Calculations on Rb2PdP2 [Cmcm] with DFT-r2SCAN yield a volume of 29.0 Å³ per atom.